optB86b-vdW predicts that a (001) slab of B20 CoGe (space group P2$_1$3, no. 198) (thickness t = 13.9 Å) (remark: doubtful: it includes the strain energy of another functional's geometry) has a surface energy of 1.65 J/m².
PBEsol predicts that a (010) slab of Si$_2$N$_2$O (space group Cmc2$_1$, no. 36) (thickness t = 5.5 Å) has a surface energy of 2.16 J/m².
PBE gives the (100) surface of Sr2ZrTiO6 (space group I4/m) (11.2 Å film) (remark: doubtful: it includes the strain energy of another functional's geometry) a surface energy of 0.98 J/m².
PBEsol+D3(BJ) predicts that a (11$\bar{2}$0) slab of Al$_2$GaP$_2$As (space group P3m1, no. 156) (thickness t = 7.8 Å) (remark: doubtful: it includes the strain energy of another functional's geometry) has a surface energy of 1.16 J/m².
MACE-MPA-0 (machine-learned potential) gives a (11$\bar{2}$0) slab of Ga$_4$P$_2$AsSb (space group R3m, no. 160) (thickness t = 6.1 Å) a surface energy of 0.53 J/m².
rev-vdW-DF2 gives a (001) slab of LuGaO$_3$ (space group C2/m, no. 12) (thickness t = 17.9 Å) (remark: doubtful: it includes the strain energy of another functional's geometry) a surface energy of 1.87 J/m².
PET-OMat-S (machine-learned potential) gives the (100) surface of MnP-type PdSi (space group Pnma) (5.6 Å film) a surface energy of 1.34 J/m².
BLYP gives a (11$\bar{2}$0) slab of MgAg (space group R$\bar{3}$m, no. 166) (thickness t = 8.9 Å) (remark: doubtful: it includes the strain energy of another functional's geometry) a surface energy of 0.58 J/m².
PBE+D4 predicts that a (110) slab of B1 LuSe (thickness t = 4.0 Å) (remark: doubtful: it includes the strain energy of another functional's geometry) has a surface energy of 1.07 J/m².
rVV10 gives a (001) slab of IrO$_2$ (space group P4$_2$/mnm, no. 136) (thickness t = 4.8 Å) (remark: doubtful: it includes the strain energy of another functional's geometry) a surface energy of 2.80 J/m².
PBE+D3 predicts that a (0001) slab of β-Sn$_3$N$_4$ (thickness t = 5.2 Å) (remark: doubtful: it includes the strain energy of another functional's geometry) has a surface energy of 1.71 J/m².
LDA gives a (100) slab of Si$_2$CGe (space group Pmn2$_1$, no. 31) (thickness t = 5.0 Å) a surface energy of 1.52 J/m².
WC gives a (10$\bar{1}$0) slab of wurtzite MgTe (space group P6$_3$mc, no. 186) (thickness t = 16.0 Å) (remark: doubtful: it includes the strain energy of another functional's geometry) a surface energy of 0.32 J/m².
PET-MAD-S 1.6 (machine-learned potential) gives a (001) slab of tetragonal scheelite BiVO$_4$ (space group I4$_1$/a, no. 88) (thickness t = 8.7 Å) a surface energy of 0.48 J/m².
PET-OMAD-S+D3(BJ) (machine-learned potential) gives the (110) surface of Mg3ZnO4 (space group P4/mmm) (6.4 Å film) a surface energy of 1.38 J/m².
PET-OMAD-S (machine-learned potential) predicts that a (11$\bar{2}$0) slab of MgCdS$_2$ (space group P3m1, no. 156) (thickness t = 8.2 Å) has a surface energy of 0.47 J/m².